HfSSe, free-standing 2D crystal
functional: DFT-PBE
harmonic mean of the directional hole effective masses: 0.210 mₑ

TiSnSr$_2$O$_6$ [#225], pressure: 5 GPa
functional: DFT-PBE
harmonic mean of the directional hole effective masses: 1.116 mₑ

Ge$_2$Sb$_2$STe$_4$ [#160]
functional: rev-vdW-DF2
harmonic mean of the directional hole effective masses: 0.683 mₑ

alpha-Ga2O3 [R-3c], -2% uniaxial strain along [0001]
functional: DFT (LDA)
harmonic mean of the directional hole effective masses: 1.439 mₑ

ordered ZnS$_{0.75}$Te$_{0.25}$ [#8], pressure: 4 GPa
functional: GLLB-SC
remark: doubtful
harmonic mean of the directional hole effective masses: 0.374 mₑ

CuPt-ordered GaP$_{0.5}$As$_{0.5}$, (0001) plane strained biaxially by +2.25%
functional: GLLB-SC
harmonic mean of the directional hole effective masses: 0.157 mₑ

SiO$_2$ [#9], pressure: 2 GPa
functional: PBE+D3(BJ)
remark: doubtful
harmonic mean of the directional hole effective masses: 2.710 mₑ

cubic SrTiO3 [Pm-3m], at 6 GPa
functional: PW91
remark: doubtful
harmonic mean of the directional hole effective masses: 1.096 mₑ

TiSnBa$_2$O$_6$ [#38], +1% uniaxial deformation along [001]
functional: DFT-PBEsol
remark: doubtful
harmonic mean of the directional hole effective masses: 1.125 mₑ

thenardite (Na$_2$SO$_4$), +3% biaxial strain in (001), no Poisson relaxation
functional: rSCAN
remark: doubtful
harmonic mean of the directional hole effective masses: 6.874 mₑ

Sn3PtS7Se [R3m], +1% uniaxial strain along [0001], other dimensions held
functional: DFT-PBEsol
harmonic mean of the directional hole effective masses: 0.906 mₑ
energy relative to the unstrained structure: 0.736 meV/atom
σ$_{uniaxial}$ (tensile > 0): 1.019 GPa

In2Al3NP4 [Cm], +1% biaxial strain in the (010) plane
functional: DFT-PBEsol
harmonic mean of the directional hole effective masses: 0.418 mₑ
energy relative to the unstrained structure: 2.159 meV/atom
average in-plane stress (σ$_{xx}$ + σ$_{yy}$)/2 (tensile > 0): 1.789 GPa

Pt$_2$Ti$_2$GeSi [#160], +2% biaxial strain in (11-20), no Poisson relaxation
functional: DFT-PBEsol
harmonic mean of the directional hole effective masses: 0.673 mₑ
energy relative to the unstrained structure: 15.99 meV/atom
average in-plane stress (σ$_{xx}$ + σ$_{yy}$)/2 (tensile > 0): 7.206 GPa

CsI [Fm-3m]
functional: revPBE
harmonic mean of the directional hole effective masses: 1.422 mₑ

ordered W$_{0.5}$Mo$_{0.5}$Se$_2$ [#164], pressure: 6 GPa
functional: TPSS
harmonic mean of the directional hole effective masses: 0.767 mₑ

ordered MoSe$_{1.5}$Te$_{0.5}$ [#156], (0001) plane strained biaxially by +1.2%
functional: PBE+D3(BJ)
harmonic mean of the directional hole effective masses: 1.012 mₑ
energy relative to the unstrained structure: 3.518 meV/atom
average in-plane stress (σ$_{xx}$ + σ$_{yy}$)/2 (tensile > 0): 2.340 GPa